revTPSS predicts that MoPt2 [Immm] (at 8 GPa) has a density of states N(E) averaged over approximately EF ± 0.2 eV of 0.588 states/eV per atom and a Fermi velocity averaged over the Fermi surface of 5.527 10⁵ m/s. DFT-HSE06 predicts that Au8Li [I4/mmm, no. 139] (cell parameters taken from Pt8Li) has a density of states N(E) averaged over approximately EF ± 0.2 eV of 0.201 states/eV per atom. AM05 gives AuZn5 [Cmmm, no. 65] a density of states N(E) averaged over approximately EF ± 0.2 eV of 0.266 states/eV per atom. optB88-vdW gives Ag5Li3 [P4/mmm, no. 123] (P = 9 GPa) a density of states N(E) averaged over approximately EF ± 0.2 eV of 0.323 states/eV per atom.